{"compound": "monoclinic C14H7N3O6", "space_group": "P2/c", "method": "r2SCAN+rVV10", "electrons per atom (filled shells, C 2p)": 2.6, "band centre from the valence band top (filled shells, C 2p) [eV]": -4.50, "electrons per atom (filled shells, H 1s)": 0.7, "band centre from the valence band top (filled shells, H 1s) [eV]": -5.29, "electrons per atom (filled shells, O 2p)": 4.4, "band centre from the valence band top (filled shells, O 2p) [eV]": -3.03}
{"compound": "CdFePa2O8", "space_group": "I-4", "method": "r2SCAN meta-GGA", "distance to the next valence band of its spin [eV]": 0.03}
{"compound": "monoclinic AgPdB2F8", "space_group": "C2/m", "method": "r2SCAN shifted to the HSE06 gap", "refractive index at 589 nm (at 26° from a)": 1.42, "refractive index at 589 nm (along b)": 1.43, "refractive index at 589 nm (at 34° from c)": 1.43}
{"compound": "trigonal GaPt2Te3", "space_group": "P-3m1", "method": "r2SCAN+rVV10", "states at Fermi level with spin-orbit coupling [per eV per atom]": 0.23}
{"compound": "PtSnSb", "space_group": "P21/c", "method": "r2SCAN meta-GGA", "states at the Fermi level per eV per atom of its element (Pt 5d)": 0.12, "states at the Fermi level per eV per atom of its element (Sn 5s)": 0.033, "states at the Fermi level per eV per atom of its element (Sn 5p)": 0.34, "states at the Fermi level per eV per atom of its element (Sb 5s)": 0.024, "states at the Fermi level per eV per atom of its element (Sb 5p)": 0.39}
{"compound": "tetragonal PaSrO2N", "space_group": "I4/mcm", "method": "r2SCAN meta-GGA", "mean Bader basin volume (Sr) [Å³]": 17.6, "mean Bader basin volume (Pa) [Å³]": 15.9, "mean Bader basin volume (O) [Å³]": 14.4, "mean Bader basin volume (N) [Å³]": 17.5}
{"compound": "monoclinic Mo2Cu3O10", "space_group": "P21/c", "method": "r2SCAN meta-GGA", "elastic constant (C46) [GPa]": 3.2}
{"compound": "La4Ir2In5", "space_group": "P2/m", "method": "r2SCAN meta-GGA", "interband ε2 (0.5 eV)": 87, "interband ε2 (0.75 eV)": 54, "interband ε2 (1 eV)": 37, "interband ε2 (1.25 eV)": 28, "interband ε2 (1.5 eV)": 23, "interband ε2 (2 eV)": 17}
{"compound": "rhombohedral Cr3Na3SiSe8", "space_group": "R-3m", "method": "r2SCAN meta-GGA", "energy of formation [eV/atom]": -0.97}
{"compound": "tetragonal V5Ge2As", "space_group": "I4/mcm", "method": "r2SCAN meta-GGA", "interband ε2 (0.5 eV)": 87, "interband ε2 (0.75 eV)": 39, "interband ε2 (1 eV)": 30, "interband ε2 (1.25 eV)": 23, "interband ε2 (1.5 eV)": 24, "interband ε2 (2 eV)": 22}
{"compound": "TiMn2Co5", "space_group": "I4/mmm", "method": "r2SCAN meta-GGA", "net moment [μB/atom]": 1.73}
{"compound": "orthorhombic ScMnTlSe3", "space_group": "Cmcm", "method": "r2SCAN+rVV10", "sizes of spin moments (with spin-orbit coupling, Mn) [μB]": 4.02}
{"compound": "trigonal BiAuCu", "space_group": "P-3m1", "method": "r2SCAN+rVV10", "quadrupole coupling size (Bi) [MHz]": 102, "highest NQR line (Bi) [MHz]": 17.0}
{"compound": "La2AuGa10", "space_group": "I4/mmm", "method": "r2SCAN meta-GGA", "shear modulus [GPa]": 34.8, "Young's modulus [GPa]": 91.1, "Poisson ratio": 0.31, "density [g/cm³]": 7.49, "hydrostatic bulk modulus [GPa]": 78.8, "universal anisotropy index": 1.5}
{"compound": "tetragonal Pd2MgTb2", "space_group": "P4/mbm", "method": "r2SCAN meta-GGA", "nearest neighbours (Pd–Pd) [Å]": 2.85, "nearest neighbours (Tb–Pd) [Å]": 2.87, "nearest neighbours (Mg–Pd) [Å]": 3.00}
{"compound": "monoclinic VSc2Tl3Se6", "space_group": "C2/m", "method": "r2SCAN+rVV10", "site moments (V) [μB]": 1.91}
{"compound": "orthorhombic Pt3Ti2Si4", "space_group": "Cmce", "method": "r2SCAN meta-GGA", "plasma frequency [eV]": 2.45, "rms Fermi velocity [×10⁵ m/s]": 2.67, "resistivity times mean free path [×10⁻¹⁶ Ω m²]": 26.3, "lowest plasma frequency [eV]": 1.79, "highest plasma frequency [eV]": 3.03, "resistivity times mean free path along best axis [×10⁻¹⁶ Ω m²]": 20.3}
{"compound": "trigonal GaPtPdLa", "space_group": "P-3m1", "method": "r2SCAN meta-GGA", "electrons per atom (filled shells, Pt 5d)": 8.9, "band centre from the Fermi level (filled shells, Pt 5d) [eV]": -3.49, "electrons per atom (filled shells, Ga 4s)": 1.2, "band centre from the Fermi level (filled shells, Ga 4s) [eV]": -6.97, "electrons per atom (filled shells, Ga 4p)": 2.1, "band centre from the Fermi level (filled shells, Ga 4p) [eV]": -3.18}
{"compound": "monoclinic IrGaS3", "space_group": "P21/m", "method": "r2SCAN+rVV10", "gap slope with pressure [meV/GPa]": -23.7, "calculated gap slope with log volume [eV]": 0.81, "calculated least direct gap slope with log volume [eV]": -0.07, "hydrostatic bulk modulus [GPa]": 34.3}
{"compound": "orthorhombic Ga6Ir5Ru", "space_group": "Immm", "method": "r2SCAN meta-GGA", "interband ε2 (3 eV)": 13, "interband ε2 (5 eV)": 7.0}
{"compound": "hexagonal RhMg2Si", "space_group": "P63/mmc", "method": "r2SCAN meta-GGA", "plasma frequency [eV]": 5.27, "rms Fermi velocity [×10⁵ m/s]": 9.85, "resistivity times mean free path [×10⁻¹⁶ Ω m²]": 18.3, "lowest plasma frequency [eV]": 1.18, "highest plasma frequency [eV]": 6.40, "resistivity times mean free path along best axis [×10⁻¹⁶ Ω m²]": 12.5}
{"compound": "monoclinic Np2MgK2Se6", "space_group": "C2/m", "method": "r2SCAN+rVV10", "sizes of spin moments (with spin-orbit coupling, Np) [μB]": 2.87}
{"compound": "rhombohedral BiDySr2O6", "space_group": "R-3", "method": "r2SCAN meta-GGA", "mean electron mass [m_e]": 0.61}
{"compound": "Tl2CdSiSe4", "space_group": "I-42m", "method": "r2SCAN+rVV10", "electron mass (in the ab plane) [m_e]": 0.58, "electron mass (along c) [m_e]": 0.28}